formula; space group; system; functional; result
La3Al4Ge2; C2/m; -; rev-vdW-DF2; calculated bandgap 0.00 eV
MgZn2S2Se; Cm, monoclinic; -; r²SCAN+D4; "calculated widest band gap in the vicinity of the Fermi level 2.704 eV; calculated HOMO-LUMO energy gap ΔEHL 2.704 eV"
La4PoTe3; Pm-3m, cubic; -; hybrid DFT (HSE06); DOS within ~0.4 eV of EF 0.558 states/eV per atom
Ni2AuCu(110); P4mm, tetragonal; slab thickness = 5.7 Å; MACE-MPA-0 (machine-learned potential); surface energy per unit area 1.51 J m⁻²